Computed values

an isolated Co adatom on Ta(110) whose top layer contains Al at a fraction of 1/4 was studied in GGA-PBEsol (remark: not checked against measurements; the added element's arrangement is assumed), where its adatom migration barrier for hopping in the most favorable direction equals 0.929 eV and its barrier for replacement of a surface-layer atom by the adatom (exchange process) equals 0.855 eV.
Within ωB97M-V//ωB97X-D3(BJ), gaseous BaH (name: barium monohydride) is found to have a proportion of Ba 6s character in the vertically ionised molecular orbital of 81 %, a proportion of H 1s character in the vertically ionised molecular orbital of 6 %, a contribution from outside the free atoms' occupied shells to the orbital emptied by vertical ionisation of 13 % and a r.m.s. radius of the orbital that loses an electron on vertical ionisation of 2.7 Å.
A N-site vacancy (VN) in β-Si<sub>3</sub>N<sub>4</sub> in P6<sub>3</sub>/m (on the N site with 3 Si neighbours at a mean 1.73 Å, net spin 1 μB at charge +2 and 0 μB at charge +1) was studied in r²SCAN (remark: one charge is never the lowest (negative U); one charge would lose its carrier to a band), where its configuration coordinate displacement ΔQ for the +2/+1 transition equals 2.82 amu^½ Å and its maximum atomic displacement between charge states +2 and +1 equals 0.28 Å.
Sc at the Σ9 (114)[1-10] symmetric tilt grain boundary in bcc Mo (substituting on the most open Mo site, one solute atom per 0.84 nm²) was studied in r²SCAN (remark: this method missed its lab check), where its E<sub>seg</sub> relative to a substitutional site in bulk Mo (negative if bound) equals -1.38 eV.
Within r²SCAN, W substituting for Hf (WHf) in monoclinic HfO<sub>2</sub> in P2<sub>1</sub>/c (net spin 2 μB at charge -2 and 1 μB at charge -3, in a metastable form at charge -3) (remark: one charge is never the lowest (negative U); the same atoms are lower as another defect; one charge would lose its carrier to a band; the carrier changes its orbital on the way; one vibration describes it poorly; from an extrapolated curve; such barriers missed their lab check, and real ones can be far lower) is found to have an E<sub>b</sub> (Marcus), electron capture, q = -2 of 0.36 eV.
a single gas-phase pair of neutral Zr and Ba atoms (lowest electronic state found, relative to the separate atoms) was studied in scalar-relativistic CCSD(T) (remark: not checked against measurements), where its interatomic potential energy U(r) at r = 0.8 Å equals 643.7 eV, its interatomic potential energy U(r) at r = 0.9 Å equals 416.8 eV, its interatomic potential energy U(r) at r = 1 Å equals 278.9 eV, its interatomic potential energy U(r) at r = 1.1 Å equals 189.6 eV, its interatomic potential energy U(r) at r = 1.2 Å equals 129.4 eV and its interatomic potential energy U(r) at r = 1.3 Å equals 89.20 eV.
A Cl interstitial (Cl<sub>i</sub>) in O3 W1 in P2<sub>1</sub>/c was studied in DD-RSH-CAM (remark: a lower state may be missing; a further charge may be stable; this method missed its lab check), where its upper limit of the stable charge-state range equals 3 e and its lowest value of q among the stable charge states equals -1 e.
gaseous MoCl3(OiPr) (name: trichloro(isopropoxo)molybdenum) was studied in binary-encounter-Bethe (BEB) theory on Hartree-Fock orbitals with an ωB97M-V threshold (remark: not checked against measurements; Hartree-Fock's electronic state may differ from DFT's), where its total electron-impact ionization cross section at 70 eV equals 21.3 Å², its total electron-impact ionization cross section at 100 eV equals 21.0 Å², its total electron-impact ionization cross section at 200 eV equals 16.9 Å², its total electron-impact ionization cross section at 500 eV equals 10.0 Å² and its total electron-impact ionization cross section at 1000 eV equals 6.08 Å².
The reaction HfI4 → HfI3* + I* at a full inhibitor layer of aniline (bound by aniline → C6H6N* + ½ H2; 1.9 per nm²), less one molecule per cell, on bare Ru(0001) (1.57 nm² cell) was studied in rev-vdW-DF2//r2SCAN+rVV10 (remark: not checked against measurements; other bonds change too), where its saddle-point energy relative to the isolated reactants equals -4.56 eV, its activation barrier relative to the adsorbed state equals 0.07 eV, its transition-state destabilization by the inhibitor (positive if raised), inhibited minus uninhibited surface at their respective best sites equals 0.38 eV and its energy change of reaction from isolated reactants to adsorbed products equals -4.65 eV.
Within r²SCAN, Ge in Fd-3m (under a constant hydrostatic pressure of 8 GPa, in tension along [100], other stresses relaxed, stress and strain counted from the hydrostatic state) (remark: on a k-mesh that may miss the band edges) is found to have a calculated band gap at 12.5% tensile strain of 0.00 eV, a calculated band gap at 15% tensile strain of 0.00 eV, a calculated band gap at 17.5% tensile strain of 0.00 eV and a calculated band gap at 20% tensile strain of 0.00 eV.
a single gas-phase pair of neutral Mn and Xe atoms (lowest electronic state found, head-on collision, by centre-of-mass energy) was studied in scalar-relativistic Hartree-Fock (remark: not checked against measurements), where its distance of closest approach r<sub>0</sub> at E = 1000 eV equals 0.623 Å and its distance of closest approach r<sub>0</sub> at E = 3000 eV equals 0.4447 Å.
the reaction MoOCl<sub>4</sub>(g) + Si<sub>2</sub>Cl<sub>6</sub>(g) → MoO(SiCl<sub>3</sub>)Cl<sub>3</sub>(g) + SiCl<sub>4</sub>(g) was studied in ωB97M-V//ωB97X-D3(BJ) (remark: not checked against measurements), where its activation enthalpy ΔH‡ at 298 K for the singlet pathway from isolated reactants equals 185.0 kJ mol⁻¹.
Within r²SCAN, polar orthorhombic (Pca21) Hf0.5Zr0.5O2 with Ga on 3.12% of the cation sites and F on 1.56% of the anion sites (stress-free, one quasi-random Zr16Hf15GaO63F cell, lowest unconstrained path found for polarization reversal in 32 formula units) (remark: not checked against measurements; its saddle is one of uniform reversal) is found to have a barrier height for polarization switching of 48.2 meV per formula unit.
An O atom (bonded to 1 In and 2 Ga at 1.86 to 2.13 Å) in non-crystalline In–Ga–Zn oxide with [In]:[Ga]:[Zn] = 1:3:2 (defect-free, quenched sample 3) was studied in LAK on r2SCAN geometries (remark: such values missed their lab check; a learned potential made the glass), where its electric quadrupole coupling constant C_Q of the O-17 nucleus equals 3.26 MHz.
the gas-phase protolysis Mo(N(CH3)2)4 + CH3OH → Mo(N(CH3)2)3(CH3O) + HN(CH3)2 was studied in transition-state theory with Eckart tunneling on r2SCAN-D4//ωB97X-D3(BJ) (remark: the same calculation in ωB97M-V missed its lab check on rates), where its log10 rate constant (cm3 molecule-1 s-1, 100 °C, high-P limit) equals -15.6, its log10 rate constant (cm3 molecule-1 s-1, 200 °C, high-P limit) equals -15.3, its log10 rate constant (cm3 molecule-1 s-1, 300 °C, high-P limit) equals -15.1 and its log10 rate constant (cm3 molecule-1 s-1, 400 °C, high-P limit) equals -14.9.
Within rev-vdW-DF2, *NCH<sub>2</sub>CHN → *NCHCHN + *H on the Al/Ni-terminated NiAl(110) facet (remark: not checked against measurements) is found to have a reaction energy at infinite separation of the adsorbed species of -0.08 eV.
Within ωB97X-D3(BJ), gaseous Ge(SiMe3)Cl3⁺ (doublet, cation of: trichloro(trimethylsilyl)germane) is found to have a ZPVE of 3.150 eV.
the gas-phase reaction SiMe2(NMe2)2 + NH3 → SiMe(NH2)(NMe2)2 + CH4 was studied in ωB97M-V//PBE0-D3(BJ), where its ΔH(298 K) of reaction equals -66.4 kJ mol⁻¹, its G(products) − G(reactants) at 298 K and 1 bar equals -65 kJ mol⁻¹, its G(products) − G(reactants) at 500 K and 1 bar equals -64 kJ mol⁻¹ and its G(products) − G(reactants) at 700 K and 1 bar equals -63 kJ mol⁻¹.
An N atom (bonded to 2 C and Si) of intact adsorbed SiH3(NiPr2) on bare RuAl(110) (coverage 1.00 per nm²) was studied in r2SCAN ΔSCF on r2SCAN+rVV10 geometries (remark: not checked against measurements; at best metastable, as a reacted form is lower), where its vacuum-referenced N 1s BE shift (adsorbate-free substrate's work function added) from the gas-phase SiH<sub>3</sub>(NiPr<sub>2</sub>) value for N with bonds to 2 C and Si equals -0.46 eV, its initial-state part of the N 1s shift (relative to N bonded to 2 C and Si in gaseous SiH3(NiPr2), after adding the adsorbate-free surface's work function) equals 1.31 eV and its final-state (screening) part of the N 1s shift (relative to N bonded to 2 C and Si in gaseous SiH3(NiPr2), after adding the adsorbate-free surface's work function) equals -1.77 eV.
Within r²SCAN, an O atom (bonded to 1 In, 1 Ga and 1 Zn; 2.98 Å from the defect) at an O vacancy holding one H (charge -1; as H on metal; the missing O was bonded to 1 In, 2 Ga and 1 Zn; nearest metals Ga at 1.6 Å, In at 1.8 Å, Ga at 2.1 Å, Zn at 2.6 Å and Zn at 3.6 Å) in non-crystalline In–Ga–Zn oxide with [In]:[Ga]:[Zn] = 1:2:1 (remark: not checked against measurements; a learned potential made the glass; metals trap two of the electrons, and in HSE06 such forms are almost never as stable as charge +1; without the cell's charged background, about 0.2 eV higher per unit of positive charge; with the core hole its sign may differ) is found to have an O 1s binding energy shift in the initial-state approximation, relative to the O mean in the pristine film of -0.64 eV and a defect-induced initial-state shift in the O 1s binding energy of the same atom of -0.15 eV.
Within r²SCAN, interstitial carbon at the coincidence boundary between B20-type CoSi(001) and the Ti-terminated TiN(111) surface (one solute atom per 1.15 nm², matched at 6:15 surface cells, rotated by 0°, TiN strained by 1.5% and -2.4%) (remark: not checked against measurements; an idealized interface, with no sites tried inside the TiN; the host has moments that may be an artifact; the interface was relaxed in a higher electronic state) is found to have a minimum segregation energy over all sites, referenced to an interstitial site in bulk CoSi (negative = attractive) of -4.05 eV.
Within TASK on r2SCAN+rVV10 geometries, a wurtzite AlN(0001) film sandwiched between two Pt(111) electrodes under short-circuit boundary conditions (10 cation planes thick, fcc Pt strained to fit the film, abrupt single-domain model) (remark: not checked against measurements; an electrode reconstructed) is found to have an E<sub>⊥</sub> in the film (normal to the film plane, negative if opposing P) of 0.2 MV/cm.
Within r²SCAN, P21/m AuAl(010) with one adsorbed Cl atom per cell (160 Å² surface cell, cell with β = 92°) (remark: not checked against measurements; a wider cell would probably scatter more) is found to have a fraction of reflected electrons with conserved in-plane wavevector of 0.91 and an electron interband reflection coefficient of 0.21.
Within detailed balance with unit sticking on RPBE//rev-vdW-DF2, Ni(tmeda)Cl2 adsorbed on Ni-terminated δ-Ni2Si(100) (axes b < a < c) (tmeda: tetramethylethylenediamine) (remark: the same calculation in rev-vdW-DF2 missed its lab check on binding energies; may be bound too weakly, as this method favours another spin) is found to have a log10 of the rate constant for desorption in s⁻¹ at 200 °C of 9.1, a log10 of the rate constant for desorption in s⁻¹ at 300 °C of 10.6 and a log10 of the rate constant for desorption in s⁻¹ at 400 °C of 11.6.